LDA run on TiSi₂C₃ in P3m1 finished: calculated minimum direct band gap = 1.189 eV
PBEsol run on Tl₂Te in C2/m, fixed In₂Te cell finished: density of states within about 0.2 eV of the Fermi energy = 0.265 states/eV per atom
r²SCAN run on MnW₃Ta₂ in R-3m finished: mass density = 16.26 g/cm3, ⟨dNN⟩ = 2.743 angstrom, unit-cell parameter a = 5.187 angstrom, lattice parameter c = 12.73 angstrom, avg. NN distance at the W site (6 neighbors) = 2.595 angstrom
r2SCAN+SOC run on Mo₉Ti₂Ta in Immm finished: formation energy per atom = -0.14 eV atom⁻¹